Calculations on Cu₂MoO₅ in C2/m with DFT (r2SCAN) yield an elastic shear modulus of 21 GPa and a Young's modulus of 57 GPa.